DFT results

an O vacancy with added 2 H near the interface of HfO2 on GaN(0001), 0.8 Å into the amorphous HfO2 from interface 1, the Ga face, (0001), of GaN against HfO2 | r2SCAN meta-GGA (remark: one site in one model; includes a wider rearrangement of the stack; not checked against measurements) | binding energy (positive if bound) relative to 2 separate atoms of interstitial H 4.6 Å into the amorphous HfO2 (Fermi level at the CBM of GaN) 0.82 eV